Crystal  Space group  Case  Method  Remark  Ground-state Bader charge of Sc [e]
monoclinic ZrO2  -  Sc-vacancy pair (Sc_Zr–V_O), charge -1, on the O site with 4 Zr at 2.15 to 2.27 Å, atom: Sc with 6 O at 2.05 to 2.30 Å, part of the defect  r²SCAN  the vacancy's electrons may be shared out unevenly  2.04
α-GaN  -  Sc-H pair (Sc_Ga–H_i), charge -1, atom: Sc with 1 H at 1.86 Å and 4 N at 2.08 to 2.14 Å, part of the defect  r²SCAN  -  1.86
4H-SiC  P6_3mc, #186  Sc-F pair (Sc_Si–F_i), 4H polytype, charge 0, on the C site with 4 Si at 1.89 Å and the Si site with 4 C at 1.88 to 1.89 Å, atom: Sc with 1 F at 1.87 Å, 4 C at 2.08 to 2.20 Å and 3 Si at 2.58 to 2.59 Å, part of the defect  r²SCAN  -  1.68